1. S at the Σ9 (111)/(-1-15)[1-10] asymmetric tilt grain boundary in fcc Cu, 1.0 solute atoms per nm²: RPBE (remark: the same calculation in r2SCAN missed its lab check; a lower structure may exist) solute segregation energy from its most stable site in bulk Cu to the most favourable segregation site (negative for exothermic segregation) -0.54 eV
2. wurtzite-structure AlN containing 4.17 at.% gallium and 4.17 at.% yttrium relative to total cations, zero stress, one Al44Ga2Y2N48 special quasirandom structure (SQS): r2SCAN+rVV10 (remark: not checked against measurements) cell length a 3.137 angstrom, lattice parameter c 5.011 angstrom
3. Pca2_1 HfO2 (001) slab in vacuum (6 cation layers), polar c axis, 1×2 supercell, 3 OH⁻ adsorbed on the positive surface and as many H⁺ on the negative surface per 52 Å² cell: one-shot HSE06 on r2SCAN+rVV10 orbitals and geometries (remark: this method missed its lab check; sensitive to the arrangement of H; the k-mesh can miss a band edge) bulk-referenced IP on the positive side of the polarization 8.21 eV, ionisation energy I from bulk E_v at the surface with negative bound charge 7.48 eV
4. Y- and F-doped o-ZrO2 (Pca2₁), Y on 3.12% of cation sites and F on 1.56% of anion sites, zero stress, one Zr31YO63F special quasirandom structure (SQS): HSE06 hybrid DFT (remark: not checked against measurements) computed energy band gap (counting any defect levels) 5.58 eV
5. Mo interstitial in a-WSi2, starting positions at the largest voids, after relaxation, mean over sites: PBEsol on r2SCAN geometries (remark: not checked against measurements; a learned potential made the glass) E_sol vs. bulk Mo -0.46 eV
6. InP (F-43m), Sb on P's site at the coherent twin boundary on (111), a rotation twin, charge 0: HSE06 on r2SCAN geometries (VASP) (remark: not checked against measurements) E_seg at the site nearest the fault plane, negative for binding -0.002 eV
7. gas-phase reaction SiMe3Cl + NH3 → SiMe3(NH2) + HCl: ωB97M(2)//PBE0-D3(BJ) molar enthalpy of reaction, Δ_rH_m, at 298 K 56.4 kJ/mol
8. CF3OCF2⁺ formation from gas-phase CF3OCHF2 (e⁻ + CF3OCHF2 → CF3OCF2⁺ + H + 2e⁻), parent molecule: difluoromethyl trifluoromethyl ether: ωB97M-V//ωB97X-D3(BJ) thermochemical threshold at 0 K 12.47 eV